Computed values

At the BEEF-vdW on rescaled rev-vdW-DF2 geometries level, ferromagnetic Co(0001) with one Co atom at a depth of 4.0 Å replaced by Mg (remark: the same calculation in rev-vdW-DF2 missed its lab check on pure metals) shows a substitution energy of Mg for Co relative to solid Mg and ferromagnetic bulk Co of 0.72 eV.
According to PBEsol, a substitutional Na impurity at the B site in c-boron nitride (charge state -2) has a Na–N distance to the 4 nearest N neighbors of 1.88 angstrom and a Na–N bond-stretching force constant (4 nearest N neighbours) of 18.7 eV/Å².
At the rev-vdW-DF2 level, Si-terminated Mo₃Si(110) with one Mo atom 4.1 Å below the surface replaced by Ti (remark: this method missed its lab check on pure metals) shows a substitution energy E_sub (Ti on the Mo site, elemental solid reference states) of -0.85 eV.
At the ωB97M-V without VV10//ωB97X-D3(BJ) level, gaseous Zn(allyl)2 (name: bis(allyl)zinc) shows a permanent electric dipole moment of 0.99 D.
At the harmonic transition-state theory on rev-vdW-DF2 level, the ligand dissociation step Al(N(CH₃)₂)Br_ads → AlBr_ads + N(CH₃)₂_ads on the Al-terminated Al₃Ti(110) slab (remark: this method missed its lab check on barriers) shows a log₁₀ of the forward rate constant k_f (s⁻¹) at 200 °C of 3.1, a log₁₀ of the forward rate constant k_f (s⁻¹) at 300 °C of 4.9, a log₁₀ of the forward rate constant k_f (s⁻¹) at 400 °C of 6.2 and a log10(k_rev/s⁻¹) at 300 °C, per site at unit coverages of 8.5.
According to r2SCAN+rVV10, MoO2Cl2 adsorbed on a full inhibitor layer of benzaldehyde (bound by benzaldehyde → C7H5O* + ½ H2; 2.0 per nm²), less one molecule per cell, on bare Mo(110) (1.54 nm² cell) has a shortest O–Mo distance between the molecule and the surface (O in the molecule, Mo in the surface) of 2.12 angstrom, an interatomic distance of the closest molecule–surface molybdenum–molybdenum pair of 2.64 angstrom, a precursor Mo height above the top non-hydrogen atom of the undisturbed layer of -0.2 angstrom and a net molecular charge in the adsorbed state (Bader partitioning) of -1.85 e.
At the r2SCAN-D4//ωB97X-D3(BJ) level, the gas-phase reaction e + BrCl → Cl⁺ + Br + 2e (remark: not checked against measurements) shows a minimum energy thermochemically required for the reaction at 0 K of 15.27 eV.
At the HISS level, a Si dangling bond (backed by two Si and one O) near the interface of SiO2 on Si(001) (model 3) (interface 2, 0.8 Å on the Si side, Fermi level at the Si valence-band top, referenced to H₂ molecules) (remark: one site in one model; not checked against measurements) shows a defect formation energy from the H-passivated site, charge state +1 of 0.45 eV, a defect formation energy from the H-passivated site, charge state 0 of 1.14 eV and a defect formation energy from the H-passivated site, charge state -1 of 2.86 eV.
At the rev-vdW-DF2 level, a parallel bilayer of WSi2N4 on MoSi2N4 sliding from AbBcBbA BcCaCcB to AbBcBbA CaAbAaC stacking (anion positions in capital letters, lowest plane first, strained to remove the lattice mismatch) (remark: not checked against measurements; sensitive to the choice of valence shells) shows an interlayer binding energy (in AbBcBbA CaAbAaC stacking) of 23.07 meV/Å², a sliding barrier (out of AbBcBbA CaAbAaC stacking) of 11.51 meV per unit cell, a sliding barrier per area (out of AbBcBbA CaAbAaC stacking) of 1.573 meV/Å², a sliding barrier (out of AbBcBbA BcCaCcB stacking) of 11.45 meV per unit cell and a peak interlayer shear stress (out of AbBcBbA CaAbAaC stacking) of 470 MPa.
According to transition-state theory on HSE06-D3(BJ)//r2SCAN+rVV10, the reaction O-H* + Zr(NMe2)4 → O-Zr(NMe2)3* + HNMe2 (Zr(NMe2)4 = tetrakis(dimethylamido)zirconium) at a full inhibitor layer of acetic acid (bound by AcOH + OH* → C2H3O2* + H2O; 3.4 per nm²) on a-SiO₂ (4.1 OH/nm²) (lateral cell area 1.45 nm², under 10 Pa of gas) (remark: not checked against measurements; from a constrained structure, not a true saddle; one patch of a glass that a learned potential made; the slab has a lower form; with estimated vibrations) has a log k (base 10, k in s⁻¹) for the surface reaction from the adsorbed state at 250 °C of 1.3.
According to LAK on r2SCAN geometries, an In atom (bonded to 4 O at 2.00 to 2.22 Å) in amorphous InGaZnO₄ (a-InGaZnO₄) (defect-free, melt-quenched sample 8) (remark: such values missed their lab check, which had only other elements; a learned potential made the glass) has a ¹¹⁵In quadrupolar coupling constant C_Q of -340 MHz.
At the harmonic transition-state theory on RPBE//rev-vdW-DF2 level, the reaction SiClF2* → SiF2* + Cl* on Si-terminated tetragonal MoSi2(112) (remark: the saddle has no imaginary mode on a rigid slab) shows a log₁₀ of the forward rate constant k_f (s⁻¹) at 200 °C of 7.1, a log₁₀ of the forward rate constant k_f (s⁻¹) at 300 °C of 8.0, a log₁₀ of the forward rate constant k_f (s⁻¹) at 400 °C of 8.6 and a log10(k_rev/s⁻¹) at 300 °C, per site at unit coverages of 8.1.
At the transition-state theory on ωB97M-V//r2SCAN+rVV10 level, the reaction [C2H5O]* + Ru(EtCp)2 → EtCp* + [C2H5O]Ru(EtCp) (Ru(EtCp)2 = bis(ethylcyclopentadienyl)ruthenium) at a full inhibitor layer of ethanol (bound by EtOH + OH* → C2H5O* + H2O; 4.5 per nm²), less one molecule per cell, on hydroxylated monoclinic ZrO2(-111), with 4.5 bridging OH per nm² (1.33 nm² cell, gas at 10 Pa) (remark: not checked against measurements; a higher saddle may lie on the way; from a constrained structure, not a true saddle; the constraint may raise the top; the separated products may be too high; with estimated vibrations) shows a lg(r_net / s⁻¹) per site, competing pathways excluded, T = 150 °C of -41.5, a lg(r_net / s⁻¹) per site, competing pathways excluded, T = 250 °C of -33.9 and a lg(r_net / s⁻¹) per site, competing pathways excluded, T = 350 °C of -28.7.
According to r2SCAN-D4//ωB97X-D3(BJ), the gas-phase abstraction Ir(acac)(CO)2 + NH2 → Ir(CH3C(O)CHC(CH2)O)(CO)2 + NH3 (acac: acetylacetonate) (remark: the same calculation in ωB97M-V missed its lab check on activation energies) has a doublet TS enthalpy relative to isolated reactants (T = 298 K) of 1.3 kJ/mol.
According to PBE0-D3(BJ), gaseous B(OtBu)3 has a total dipole moment of 0.00 D, a HOMO level of -7.86 eV, a theoretical HOMO-LUMO separation of 7.63 eV, a ZPE of 1010.4 kJ/mol, a S°_298 of 583 J/(mol K) and a harmonic frequency of the mode with the highest IR intensity of 1221 1/cm.
According to HSE06, As on Al's site in α-Al2O3 (R-3c) (charge -1, spin 1/2, about C3 symmetry, nucleus: O with 3 Al at 1.79 to 1.89 Å, 2.59 Å from the atom with the most spin, mean of 3 alike) has a Fermi contact hyperfine coupling a_iso of ¹⁷O of -28.9 MHz, an anisotropic ¹⁷O hyperfine coupling constant b (A∥ = a + 2b) of -5.89 MHz, a nuclear quadrupole coupling constant of ¹⁷O of 2.90 MHz, a η_Q of 0.72, a net spin within the atom's Voronoi cell of 0.042 electrons and a local s-channel spin population (PAW-sphere projection) of 0.003 electrons.
At the RPBE//r2SCAN+rVV10 level, the removal of one surface atom as SiH(g) on H-covered Si(100) at 3.4 H atoms/nm², starting from the clean p(2×2) buckled-dimer surface (cell area 1.18 nm²) (remark: not checked against measurements; an upper bound) shows an E_rem, lowest value among the sites found, any ligands sourced from the surface of 6.03 eV.
At the LAK on r2SCAN geometries level, In-substituted 4H-SiC (P63mc, 2.08% of Si atoms replaced, dopant density 1.0×10²¹ cm⁻³) (dopants: neutral and periodic, site: hexagonal, neighbors: 4 C, lattice: undoped r2SCAN, site symmetry: 3m, SOC: off) (remark: not checked against measurements; another form is close in energy, and other methods may prefer it) shows a proportion of the CBM wavefunction residing on In of 1.2 % and an exchange splitting of the conduction band minimum (minority minus majority spin) of 0.001 eV.
According to HSE06, the C-H pair (C_N–Hᵢ) in disilicon dinitride oxide (Si₂N₂O) (Cmc2₁, #36) (charge -1, spin 1/2, about C1 symmetry, nucleus: Si with 1 O at 1.64 Å, 2 N at 1.73 to 1.74 Å and 1 C at 1.77 Å, 2.21 Å from the atom with the most spin) (remark: this charge is never the stable one; the isotropic part lacks core polarization) has a ²⁹Si A-tensor principal component of least magnitude of -5.90 MHz, an intermediate-magnitude principal value of the ²⁹Si hyperfine tensor of -7.13 MHz and a largest-magnitude principal value of the ²⁹Si hyperfine tensor of -13.2 MHz.
At the LDA level, polar orthorhombic Hf₀.₅Zr₀.₅O₂ (space group 29) with cation-site Ca at 6.25% and compensating O vacancies on 3.12% of the O sublattice ((001) film, +2% biaxial strain, Hf₁₅Zr₁₅Ca₂O₆₂ SQS cell, single domain, axis 1 = long axis, axis 3 ∥ P (fluorite reference)) (remark: not checked against measurements) shows an effective piezoelectric coefficient d33,f of a clamped film along the film normal of -5.25 pm/V.
At the PBEsol on HSE06 geometries level, the C-O pair (Cᵢ–Oᵢ) in 4H-silicon carbide (P6₃mc, #186) (4H polytype, charge -1, spin 1/2, about Cs symmetry, nucleus: Si with 4 C at 1.76 to 1.89 Å, 1.76 Å from the atom with the most spin) shows a net spin within the atom's Voronoi cell of 0.015 electrons.
According to HSE06, oxygen vacancy in 5:1:6 amorphous In-Ga-Zn oxide (In:Ga:Zn cation ratio) (average over 8 sites, each O site surrounded by 2 In + 2 Zn) (remark: a learned potential made the glass; not checked against measurements) has a minimum one-hop energy barrier for vacancy migration, charge +2 of 0.56 eV.
According to r²SCAN, tetragonal (P42/nmc) ZrO2 with Ti on 6.25% of the cation sites (clamped to the polar phase's (111) plane at 0% biaxial strain, in its own lowest orientation, one quasi-random Zr30Ti2O64 cell) (remark: not checked against measurements) has a minimum pseudocubic lattice parameter of 5.092 angstrom, an intermediate edge length of the pseudocubic cell of 5.100 angstrom and a longest cell edge in the pseudocubic setting of 5.242 angstrom.
At the r²SCAN level, a Ga atom (bonded to 4 O; 3.66 Å from the defect) at an O vacancy (charge +2; the missing O was bonded to 1 In, 1 Ga and 2 Zn; nearest metals In at 2.4 Å, Zn at 2.5 Å, Zn at 2.8 Å, Ga at 3.0 Å and Ga at 3.3 Å) in a-InGaZnO (In:Ga:Zn = 1:3:2) (remark: not checked against measurements; a learned potential made the glass; without the cell's charged background, about 0.2 eV higher per unit of positive charge; with the core hole its sign may differ) shows an initial-state Ga 1s core-level binding energy shift relative to the Ga average in the defect-free film of 0.27 eV and a Ga 1s BE shift (initial state only, same atom, defective minus pristine) of 0.21 eV.